amorphous In-Ga-Zn oxide (In:Ga:Zn = 4:1:1), In atom (bonded to 6 O; 3.95 Å from the defect) at an O vacancy (charge 0; the missing O was bonded to 3 In; nearest metals In at 1.5 Å, In at 2.3 Å, In at 2.8 Å, In at 3.8 Å and In at 3.9 Å); r2SCAN (remark: such values missed their lab check, which had only other elements; a learned potential made the glass; includes a lasting rearrangement of the glass); ¹¹⁵In NMR quadrupolar coupling parameter C_Q -96 MHz; asymmetry parameter η of the electric field gradient tensor 0.64
Ge•(Si₂Ge) dangling bond near the relaxed Si0.5Ge0.5(001)/SiO2 boundary, 0.9 Å into the Si0.5Ge0.5 from interface 1, total charge 0, reaction: Ge• + NH3 → Ge-NH2 + H; r2SCAN+rVV10 (remark: one path at one site in one model; the bonds that change differ from those named; the released atom ends up bonded, not free; not checked against measurements); E_a,rev 0.09 eV
N on O's site in amorphous Ga-Zn oxide (Ga:Zn = 1:1), at an O site originally bonded to Ga at 1.85 Å, Ga at 1.86 Å, Ga at 1.87 Å, Fermi level at the conduction band minimum, against ½N2 and ½O2; HSE06 (remark: a learned potential made the glass; not checked against measurements, and a related check on crystals missed; a single hole may be bound too weakly; one site in one model); charged-state formation energy (q = 0) 4.79 eV
normal spinel magnesium aluminum oxide, Ca_Mg, each chemical potential set to the energy per atom of the pure element; r2SCAN with HSE06 band edges (remark: not checked against measurements); formation energy with the Fermi level at midgap 0.72 eV; most stable charge state with the Fermi level at midgap 0.00 e
the gas-phase ligand exchange HfI4 + Zn(C2H5)2 → Hf(C2H5)I3 + Zn(C2H5)I; ωB97M-V//ωB97X-D3(BJ) (remark: not checked against measurements); heat of reaction ΔH at 298 K -14.7 kJ/mol; Gibbs free energy of reaction at 100 °C and 1 bar -21.8 kJ/mol; Gibbs free energy of reaction at 200 °C and 1 bar -24.2 kJ/mol; Gibbs free energy of reaction at 300 °C and 1 bar -26.6 kJ/mol; Gibbs free energy of reaction at 400 °C and 1 bar -29.2 kJ/mol
(0001)-oriented α-Al2O3 with its surface hydroxylated to 15.3 bridging OH per nm², In atom (bonded to 6 O, and to O of the surface) of intact adsorbed In(acac)3, coverage 0.73 × 10¹⁴ cm⁻²; r2SCAN ΔSCF on r2SCAN+rVV10 geometries (remark: its lab check passed, but had no case like this; its calibration, in a metal, may not carry over); binding energy E_b of the indium 3d5/2 level with respect to the vacuum level of the surface without adsorbates (calibrated to one measured line) 449.52 eV
HCOOH* → CHOH* + O* step on an Rh(111) slab with 2.5 Me-amd per nm² already adsorbed, 1.57 nm² cell, Me-amd: N,N'-dimethylacetamidinate; optB88-vdW//rev-vdW-DF2 (remark: the same calculation in rev-vdW-DF2 missed its lab check on clean surfaces' barriers; the barrier may be too high, as the path starts above the reactants' lowest state); reaction barrier measured from the adsorbed reactant 1.10 eV; E_TS − E(separately adsorbed products) 0.84 eV
hexagonal lanthana (P-3m1), Co_La, charge -1, spin 3/2, about C3v symmetry, nucleus: La with 7 O at 2.37 to 2.84 Å, 3.92 Å from the atom with the most spin, mean of 6 alike; DD-PBE0 on HSE06 geometries (remark: hardly checked against measurements for such a metal; the isotropic part lacks core polarization); ¹³⁹La isotropic hyperfine coupling constant 2.35 MHz; anisotropic HF constant b of ¹³⁹La (defined by A∥ = a + 2b) 0.33 MHz